Computed values

Formula	Symmetry	System	Theory	Result
Hf$_2$MoC$_3$	P6$_3$mc	uniaxial [11$\bar{2}$0] strain of +1.5%	DFT (PBEsol)	a-axis lattice constant 3.545 Å; unit-cell edge length c 15.56 Å; D$_{calc}$ 9.466 g/cm^3; average nearest-neighbor distance 2.054 Å; shortest Hf–neighbor distance in the first coordination shell 2.119 Å; maximum first-shell bond length around hafnium 2.298 Å
Al$_3$PAs$_2$	P3m1	(0001) in-plane biaxial strain of +1%	r2SCAN meta-GGA	strain energy per atom 2.407 meV/atom; average in-plane stress (tensile positive) 1.761 GPa